Calculations on TaRu (space group Cmmm) with r2SCAN yield an avg. Im ε_inter for λ from 800 to 2500 nm of 24.

Calculations on Mn2(CO3)3 (space group P-1, No. 2) with r2SCAN+U yield a C45 of 0.2 GPa, a C46 of 0.5 GPa and a C56 of 2.3 GPa.

Calculations on Ba2AmZrO6 (barium americium zirconium oxide) (space group P4/mmm, No. 123) with r2SCAN yield a m_n* parallel to the (001) plane of 1.4 m₀.

Calculations on AgTi3Se6 (silver titanium selenide) (space group R-3, No. 148) with r2SCAN yield an imaginary part of the dielectric constant due to interband transitions at 3 eV of 8.1 and an imaginary part of the dielectric constant due to interband transitions at 5 eV of 7.0.